Task: estimate the LDA result for Ga6P2AsSb3 (space group P3m1).
Answer: calculated energy band gap 0.00 eV

Q: What does HSE06 give for FeBiO3 (space group Pm-3m) (remark: not the ground state)?
A: The calculated energy band gap is 1.56 eV.

Task: estimate the evGW@r2SCAN result for orthorhombic Cl2Pb (+1.5% shear, axes [010] and [100]).
Answer: calculated energy band gap 5.79 eV
Measurements on unstrained Cl2Pb (orthorhombic, Pnma) find a band gap of 4.86 eV (5 K, from n=1 and n=2 excitons, assumed hydrogenic, exciton series).

Q: What does GW (G0W0 from HSE06) give for ordered In0.6Ga0.4N (space group C2/m, monoclinic) (in the In3Al2N5 lattice)?
A: The calculated energy band gap is 1.92 eV.